{"compound": "WMoSe4", "system": "sheet, +1.6% uniaxial strain along a shortest lattice vector", "method": "GFN1-xTB (tight binding)", "strain-induced change in total energy [meV atom⁻¹]": 2.202, "2D uniaxial stress σ (positive in tension) [N/m]": 1.352}
{"compound": "WMo3S5Se3", "space_group": "Pm", "system": "+3% uniaxial strain along [010], other dimensions held", "method": "GFN1-xTB (tight binding)", "remark": "doubtful: it relaxed to a cell whose proportions differ from the given one's by over 8%", "strain-induced change in total energy [meV atom⁻¹]": 7.339, "uniaxial tensile stress (negative in compression) [GPa]": 4.122}
{"compound": "Th2N2BrCl", "space_group": "P21/m, no. 11", "system": "-1.5% isotropic strain within the (001) plane", "method": "PBEsol", "strain-induced change in total energy [meV atom⁻¹]": 4.108, "mean in-plane normal stress in the tension-positive convention [GPa]": -2.332}
{"compound": "GeSi5C2", "space_group": "R3m, no. 160", "system": "+2% isotropic strain within the (0001) plane", "method": "PBEsol", "remark": "doubtful", "strain-induced change in total energy [meV atom⁻¹]": 0.705}
{"compound": "zinc-blende ZnTe", "system": "ε_[110] = -1.5%, uniaxial", "method": "PBE", "strain-induced change in total energy [meV atom⁻¹]": 1.358, "uniaxial tensile stress (negative in compression) [GPa]": -0.921}
{"compound": "Ni5Ru3Ge2Si2", "space_group": "P3m1, no. 156", "system": "+0.8% isotropic strain within the (0001) plane", "method": "MACE-MPA-0 (machine-learned potential)", "strain-induced change in total energy [meV atom⁻¹]": 1.896, "mean in-plane normal stress in the tension-positive convention [GPa]": 3.061}
{"compound": "cesium thallium bismuth bromide (Cs2TlBiBr6)", "space_group": "Fm-3m, no. 225", "system": "(001)-plane biaxial strain: -2.25%, cell clamped out of plane", "method": "PBE", "strain-induced change in total energy [meV atom⁻¹]": 5.876, "mean in-plane normal stress in the tension-positive convention [GPa]": -0.982}
{"compound": "Pb2HfNbO6", "space_group": "P4/mmm", "system": "-1.2% biaxial strain in the (110) plane", "method": "MACE-MPA-0 (machine-learned potential)", "strain-induced change in total energy [meV atom⁻¹]": 3.074, "mean in-plane normal stress in the tension-positive convention [GPa]": -2.953}
{"compound": "intermetallic W3Mo5", "space_group": "C2/m, no. 12", "system": "applied [001]–[010] shear of +4.5%", "method": "EAM (force field)", "strain-induced change in total energy [meV atom⁻¹]": 14.07, "shear stress [GPa]": 6.288}
{"compound": "TaMo3S5Se3", "space_group": "P3m1", "system": "+1% biaxial strain in the (0001) plane", "method": "PET-OMat-S+D3(BJ) (machine-learned potential)", "strain-induced change in total energy [meV atom⁻¹]": 2.812, "mean in-plane normal stress in the tension-positive convention [GPa]": 2.394}
{"compound": "Ga5P4As", "space_group": "R3m, no. 160", "system": "ε_[1-100] = -1.6%, uniaxial", "method": "SevenNet-l3i5 (machine-learned potential)", "strain-induced change in total energy [meV atom⁻¹]": 1.696, "uniaxial tensile stress (negative in compression) [GPa]": -1.583}
{"compound": "titanium tantalum tungsten nitride (Ti2TaWN4)", "space_group": "P3m1, no. 156", "system": "-3% isotropic strain within the (0001) plane", "method": "MACE-MPA-0 (machine-learned potential)", "strain-induced change in total energy [meV atom⁻¹]": 44.17, "mean in-plane normal stress in the tension-positive convention [GPa]": -25.04}
{"compound": "rock-salt TiC", "space_group": "Fm-3m", "system": "+2% uniaxial strain along [001]", "method": "MACE-MPA-0 (machine-learned potential)", "strain-induced change in total energy [meV atom⁻¹]": 6.684, "uniaxial tensile stress (negative in compression) [GPa]": 10.20}
{"compound": "strontium hafnium tin oxide (Sr2HfSnO6)", "space_group": "I4/m, no. 87", "system": "+1.5% isotropic strain within the (001) plane", "method": "PBEsol", "strain-induced change in total energy [meV atom⁻¹]": 5.051, "mean in-plane normal stress in the tension-positive convention [GPa]": 4.220}
{"compound": "titanium palladium silicide (Ti3PdSi4)", "space_group": "Pm, no. 6", "system": "+2% isotropic strain within the (001) plane", "method": "PET-MAD-S 1.6 (machine-learned potential)", "strain-induced change in total energy [meV atom⁻¹]": 7.258, "mean in-plane normal stress in the tension-positive convention [GPa]": 3.781}
{"compound": "indium lithium oxide (InLiO)", "space_group": "P4/mmm, no. 123", "system": "+1.5% isotropic strain within the (110) plane", "method": "PET-OMAD-S (machine-learned potential)", "strain-induced change in total energy [meV atom⁻¹]": 2.677, "mean in-plane normal stress in the tension-positive convention [GPa]": 2.083}
{"compound": "gallium aluminum nitride (Ga2AlN3)", "space_group": "Cm, no. 8", "system": "-0.75% isotropic strain within the (001) plane", "method": "MACE-MPA-0 (machine-learned potential)", "strain-induced change in total energy [meV atom⁻¹]": 1.299, "mean in-plane normal stress in the tension-positive convention [GPa]": -2.466}
{"compound": "gamma-CuTi-type AgTi", "system": "+1.5% isotropic strain within the (001) plane", "method": "EAM (force field)", "strain-induced change in total energy [meV atom⁻¹]": 1.595, "mean in-plane normal stress in the tension-positive convention [GPa]": 0.855}
{"compound": "Si3CSn2", "space_group": "P3m1", "system": "+4.5% biaxial strain in the (0001) plane, other dimensions held", "method": "r²SCAN", "strain-induced change in total energy [meV atom⁻¹]": 48.00, "mean in-plane normal stress in the tension-positive convention [GPa]": 7.394}
{"compound": "tungsten carbide (W3C)", "space_group": "Pnma, no. 62", "system": "-1.6% isotropic strain within the (010) plane", "method": "MACE-MPA-0 (machine-learned potential)", "strain-induced change in total energy [meV atom⁻¹]": 8.435, "mean in-plane normal stress in the tension-positive convention [GPa]": -6.032}
{"compound": "Mg5In", "space_group": "P-62m", "system": "+2.4% biaxial strain in the (0001) plane, other dimensions held", "method": "PET-MAD-S 1.6 (machine-learned potential)", "strain-induced change in total energy [meV atom⁻¹]": 7.507, "mean in-plane normal stress in the tension-positive convention [GPa]": 2.110}
{"compound": "indium gallium aluminum antimonide (In2GaAlSb4)", "space_group": "Cm, no. 8", "system": "+4.5% isotropic strain within the (001) plane", "method": "MACE-MPA-0 (machine-learned potential)", "strain-induced change in total energy [meV atom⁻¹]": 26.85, "mean in-plane normal stress in the tension-positive convention [GPa]": 2.807}
{"compound": "lanthanum titanium silicide (LaTi3Si4)", "space_group": "Pm, no. 6", "system": "-1.2% isotropic strain within the (010) plane", "method": "MACE-MPA-0 (machine-learned potential)", "strain-induced change in total energy [meV atom⁻¹]": 3.130, "mean in-plane normal stress in the tension-positive convention [GPa]": -2.409}
{"compound": "CeRbOSe", "space_group": "Pmm2, no. 25", "system": "+3.6% isotropic strain within the (001) plane", "method": "SevenNet-l3i5 (machine-learned potential)", "strain-induced change in total energy [meV atom⁻¹]": 14.27, "mean in-plane normal stress in the tension-positive convention [GPa]": 1.868}